YbNi (space group Pnma), (001) surface, ending in YbNi over YbNi by r2SCAN -> Yb surface-atom displacement along the outward normal, referenced to the slab center -0.05 Å, Ni surface-atom displacement along the outward normal, referenced to the slab center -0.34 Å
Ca$_3$Zn$_4$In$_2$ (space group C2/m), (010) surface plane, Ca$_3$Zn$_4$In$_2$-terminated, with Ca$_3$Zn$_4$In$_2$ beneath by r2SCAN -> Ca surface-atom displacement along the outward normal, referenced to the slab center -0.04 Å, In surface-atom displacement along the outward normal, referenced to the slab center 0.22 Å
scheelite SrWO4 (space group I41/a), (001) surface, ending in 2 O over SrW by r2SCAN -> O surface-atom displacement along the outward normal, referenced to the slab center -0.08 Å
Chevrel-phase SnMo$_6$Se$_8$, (11-20) surface plane, terminated by half a layer of Se, with half a layer of Se and Mo beneath by r2SCAN -> Se surface-atom displacement along the outward normal, referenced to the slab center 0.01 Å